Calculated properties

r2SCAN run on beta-cristobalite AlPO4 finished: magnetic moment = 0.00 μB per atom
r2SCAN+rVV10 run on La2SnSb (Cmcm) finished: magnetic moment = 0.00 μB per atom
r2SCAN run on GeNbO (P-421m) finished: magnetic moment = 0.00 μB per atom
r2SCAN run on Cu2ZnO2 (P212121) finished: magnetic moment = 0.00 μB per atom
r2SCAN run on TiBN2 (Pca21) finished: magnetic moment = 0.00 μB per atom
r2SCAN run on V12Cu3Ga5N4 (R3) finished: magnetic moment = 0.00 μB per atom
r2SCAN run on CaPd3 (P63/mmc) finished: magnetic moment = 0.00 μB per atom
r2SCAN run on MnMoO4 (Pnma) finished: magnetic moment = 0.00 μB per atom
r2SCAN run on TlPd2TiO5 (Pmmm) (remark: the magnetic order is undecided) finished: magnetic moment = 0.00 μB per atom
r2SCAN+rVV10 run on AlPSe2S2 (P222) finished: magnetic moment = 0.00 μB per atom
r2SCAN run on Th2Se3 (Pnma) (remark: the magnetic order is undecided) finished: magnetic moment = 0.10 μB per atom
r2SCAN run on Ti4Mn4Al (R-3) (remark: the magnetic order is undecided) finished: magnetic moment = 0.63 μB per atom
r2SCAN run on ScAl3C3 (Pnma) finished: magnetic moment = 0.00 μB per atom
r2SCAN run on Zr2VSi (P4/nmm) finished: magnetic moment = 0.00 μB per atom
r2SCAN run on Fe3Ru4Ga (Im-3m) finished: magnetic moment = 0.00 μB per atom
r2SCAN+U run on Sr2YMnO5 (P4/nmm) finished: magnetic moment = 0.00 μB per atom
PBEsol run on Co2Ti4N3 (P4/mmm) finished: magnetic moment = 0.00 μB per atom
r2SCAN+rVV10 run on YNbPd2Se5 (Pmm2) (remark: the magnetic order is undecided) finished: magnetic moment = 0.00 μB per atom
r2SCAN+rVV10 run on Sc2VTe5 (P-3m1) finished: magnetic moment = 0.00 μB per atom
HSE06+D3 run on BiCo2GaO5 (Cmcm) finished: magnetic moment = 0.00 μB per atom
r2SCAN run on BaCu4N2 (R-3m) finished: magnetic moment = 0.00 μB per atom
optB86b-vdW run on orthorhombic GeSe finished: magnetic moment = 0.00 μB per atom
r2SCAN run on Gd2MgO4 (P63/mmc) finished: magnetic moment = 0.00 μB per atom
r2SCAN+U run on MnScTiO5 (P212121) finished: magnetic moment = 0.00 μB per atom
r2SCAN run on Ca2Au2O3 (Cmme) finished: magnetic moment = 0.00 μB per atom
r2SCAN run on MnAl3N4 (Pm) finished: magnetic moment = 0.50 μB per atom
r2SCAN run on GdScO3 (Pnma) finished: magnetic moment = 0.00 μB per atom
r2SCAN run on Mg4In2O6(O2) (P-1) finished: magnetic moment = 0.00 μB per atom
r2SCAN run on BaCrO3 (P4/mbm) finished: magnetic moment = 0.00 μB per atom
r2SCAN run on Ag2PdAl (Pmma) finished: magnetic moment = 0.00 μB per atom
r2SCAN+U run on SrCo2GeO6 (P21/c) finished: magnetic moment = 0.00 μB per atom
r2SCAN run on ZnIn2SiN4 (I-4) finished: magnetic moment = 0.00 μB per atom